Simulation summary

According to HSE06, a neutral Ga interstitial in GaAlAs2 (Pm) (48-atom cell, from the pure elements) (remark: doubtful: it includes the strain energy of another functional's geometry) has a ΔEf of 3.53 eV.
At the r2SCAN level, a Mo atom occupying a Sn lattice site in tin disulfide (Fd-3m) (1 in every 16 substituted) shows a M_tot per cell of 2 μB and a highest spin moment of any atom of 1.454 μB.
At the PBEsol level, a neutral missing O atom (site 7 of 9) in NbTiO4 (Cm) (36-atom supercell, referenced to the pure elements) shows a ΔEf of 5.84 eV.
According to PBEsol, the (110) surface of FeBiO4 (I41md) (9.7 Å film) has an ionization potential (IP) of 5.59 eV.
According to PET-OMat-S (machine-learned potential), the (100) facet of Al2Ti (Pmmn) (film thickness 7.7 Å) has an E_surf of 1.41 J/m².
At the r2SCAN level, an As atom occupying a Te lattice site (next to 1 In and 2 Sb) in a sheet of InBiSb2Te6 (1 in every 12 substituted) (remark: doubtful) shows a vacuum work function of 5.25 eV.
At the PBEsol level, a neutral Cd vacancy in Mg3CdSe4 (P-43m) (32-atom cell) shows a M_tot per cell of 2 μB and a highest spin moment of any atom of 0.259 μB.
At the PET-OMat-S (machine-learned potential) level, CoFeB2 (Amm2) shows a bulk elastic modulus of 281 GPa.
According to PET-OMat-S (machine-learned potential), Ru6CoRhAl8 (Cmmm) has a polycrystalline transverse sound velocity of 3.648 km/s and a θD from the mean sound velocity of 509.9 K.
According to PBEsol, a Zn atom occupying a Co lattice site (site 1 of 4) in Co7Fe3 (P-6m2) (14.3% Zn-doped) has a DOS within ~0.4 eV of EF of 1.234 states/eV per atom, a spin polarization around the Fermi energy of -15.81 %, a M_tot per cell of 14.68 μB and a highest spin moment of any atom of 2.118 μB.
At the GAM level, Sc12Ga2AlZn (Imm2) (remark: doubtful: it includes the strain energy of another functional's geometry) shows a ΔEf of -0.23 eV atom⁻¹.
According to vdW-DF2, a neutral B vacancy in HfFe2B2 (I4/mmm) (40-atom cell, from the pure elements) (remark: doubtful: it includes the strain energy of another functional's geometry) has a ΔEf of 1.82 eV.
At the rMS-RPBEl level, a neutral O vacancy (site 1 of 4) in NaScAs2O7 (C2) (33-atom cell, from the pure elements) (remark: doubtful: it includes the strain energy of another functional's geometry) shows a ΔEf of 2.23 eV.
According to WC, rutile vanadium dioxide has a DOS within ~0.4 eV of EF of 0.532 states/eV per atom, a spin polarization around the Fermi energy of 85.86 % and a highest spin moment of any atom of 1.019 μB.
At the r2SCAN level, the (110) facet of AgLa2P2O (C2/m) (film thickness 8.0 Å) shows an ionization potential (IP) of 3.21 eV.
According to PBEsol, a neutral missing N atom (site 6 of 8) in Ge3Si3N8 (Cc) (28-atom supercell, referenced to the pure elements) has a ΔEf of 4.45 eV.